When trigonal AlB₂P₃ (space group P3m1, No. 156) (under 4 GPa pressure) is calculated with PBE0-1/3, the computed band gap is 1.87 eV.
When zinc blende CoN (-4.5% uniaxial deformation along [110]) is calculated with PBEsol, the computed band gap is 0.00 eV.
When Sc4AsSb3 (space group Cmmm) is calculated with r2SCAN, the lowest optical phonon at the zone centre (negative if imaginary) is 80.10 cm⁻¹.
When orthorhombic FrK₃Br₄ (space group Cmmm, No. 65) is calculated with PET-MAD-S 1.6 (machine-learned potential), the volume is 40.6 Å³/atom.
We ran BEEF-vdW on rhombohedral GaAl₃N₄ (space group R3m, No. 160) (+2% (0001) biaxial strain, out-of-plane dimension fixed) and found that its energy relative to the unstrained cell is 12.55 meV/atom and its mean in-plane stress, positive in tension is 8.913 GPa.
When rhombohedral In₅Ga₂P₃Sb₄ (space group R3m, No. 160) is calculated with r2SCAN, the energy of formation is -0.18 eV/atom.
When SnH3Cl (space group Cmc21) (at 4 GPa) is calculated with HSE06+BSE, the binding energy of the lowest direct exciton is 0.471 eV and the refractive index at 589 nm with excitons is 2.130.
When orthorhombic In₃NbO₄ (space group Imm2, No. 44) is calculated with r2SCAN, the energy of formation is -1.69 eV/atom.
When orthorhombic B₅N₃PAs (space group Imm2, No. 44) is calculated with PBE0, the computed smallest direct gap is 2.057 eV.
We ran r²SCAN+rVV10 on tetragonal CsKS (space group P4₂/mmc, No. 131) and found that its computed smallest direct gap is 2.159 eV.
When orthorhombic TaNb₂V₃Mn₆ (space group Cmmm, No. 65) is calculated with HSE06, the computed band gap is 0.00 eV.
We ran r²SCAN+D3(BJ) on cubic CaO₂ (space group Pa3̄, No. 205) and found that its static permittivity is 9.5.
When trigonal Ge₂SnS₂Te (space group P3m1, No. 156) is calculated with HSE06 (remark: doubtful: it includes the strain energy of another functional's geometry), the energy of formation is -0.14 eV/atom.
We ran PBEsol on BaMg2Cu2 (space group I4/mmm) and found that its density of states within about 0.2 eV of the Fermi level is 0.555 states/eV per atom, its shear modulus (Hill average) is 17.72 GPa, its Young's modulus (Hill average) is 46.60 GPa, its elastic constant C11 is 58.82 GPa, its elastic constant C12 is 32.20 GPa and its elastic constant C13 is 32.97 GPa.
We ran PBEsol on trigonal Ti₂C (space group P3̄m1, No. 164) and found that its density of states within about 0.2 eV of the Fermi level is 0.758 states/eV per atom and its mean Fermi velocity is 2.429 10⁵ m/s.
When half-Heusler TaRuSb (+3.6% uniaxial deformation along [001]) is calculated with LDA, the energy relative to the unstrained cell is 13.74 meV/atom and the uniaxial stress, positive in tension is 6.678 GPa.
When orthorhombic LiTiNO (space group Pmmn, No. 59) is calculated with SCAN+rVV10 (remark: doubtful: the cell isn't fully relaxed), the volume is 9.0 Å³/atom.
When rhombohedral TlBiF₄ (space group R3̄m, No. 166) is calculated with WC, the energy of formation is -2.25 eV/atom.
We ran PBEsol+D3 on monoclinic Rb₂K₂Ag₂AsP (space group Pm, No. 6) and found that its volume is 28.6 Å³/atom.
When rhombohedral Na₃TaSSe₃ (space group R3m, No. 160) is calculated with r2SCAN, the mean electron mass is 2.16 m_e.
When Sr3Se2Te (space group P-3m1) is calculated with r2SCAN, the energy of formation is -2.25 eV/atom.
We ran MS-B86bl on orthorhombic CaZr₂SO₈ (space group Cmmm, No. 65) and found that its computed band gap is 1.70 eV.
When rhombohedral CoNbO₃ (space group R3̄, No. 148) is calculated with r2SCAN, the volume is 11.0 Å³/atom.
We ran PBEsol on Cu2HgSiSTe2Se (space group Cm) and found that its lowest optical phonon at the zone centre (negative if imaginary) is 23.14 cm⁻¹.